Task: estimate the r2SCAN+rVV10, for the best-conducting or the mean polarisation result for SnDy4Te3 [R-3m, no. 166] (remark: above a zero of ε1 at 1.48 eV that is too damped to count).
Answer: ħω_p of the lowest plasmon (most conductive polarisation or polarisation average) 15.83 eV

Task: estimate the r2SCAN, from the optical spectrum result for PrThPd6 [P4/mmm].
Answer: free-carrier plasma frequency ω_p 3.99 eV